N-decorated O vacancy near the interface of amorphous SiO2 on amorphous InGaZnO4 (interface model 2), distance from interface 2 into the amorphous SiO2: 1.8 Å by HSE06 (remark: one site in one model; this method missed its lab check) -> a_iso (14N, atom with the most spin, q = +3) 46.5 MHz